First-principles data

substitutional Sb at the Σ5(310)[001] symmetric tilt grain boundary in fcc Cu, Sb boundary coverage Γ = 1/(0.20 nm²), extension normal to the boundary at 0 K with the in-plane lattice clamped, bicrystal with 40 sites, least width 3.6 Å and 12 Å between adjacent boundaries, its length with clean boundaries defining zero strain | DFT-r2SCAN | distance between the Cu-Cu neighbours that the load stretches most (at the highest stress): 3.73 Å | radius of the largest void, to the nearest nucleus (at the highest stress): 2.2 Å | largest lateral slip between neighbouring atoms (at the highest stress): 0.6 Å